amorphous SiO2 with 4.1 OH/nm², band of the Si-O stretch of OH bonded to Si (mixed with the bend of OH bonded to Si; motion of the slab's own bonds; one mode per cell) at the reacting site after the step O-H* + SiH2I2 → O-SiH2I* + HI, 1.5 nm² cell
functional: DFT (PBEsol)
remark: one small patch, and a learned potential made the glass; the product may have lower forms
mean length of the stretching bonds: 1.639 Å

otherwise hydrogen-covered silicon (111) face, band of the symmetric P-H stretch of PH2 bonded to Si (one mode per cell) at the reacting site after the step PH3(g) → PH2* + H* (at two neighbouring top atoms (bare Si and bare Si)), 1.2 nm² cell
functional: rev-vdW-DF2
remark: the product may have lower forms
mean length of the stretching bonds: 1.436 Å

Si3N4 (amorphous, surface NH2: 4.3 nm⁻², surface NH: 4.3 nm⁻²), band of the Si-N stretch of NH2 bonded to Si (mixed with the motion of the slab's own bonds; wag of NH2 bonded to Si; 6 modes per cell), 1.2 nm² cell
functional: r2SCAN+rVV10
remark: one small patch, and a learned potential made the glass
mean length of the stretching bonds: 1.730 Å
Cartesian force constant between the bond's two atoms (along the bond): 20.0 eV/Å²
share of the named motion in the band: 53 %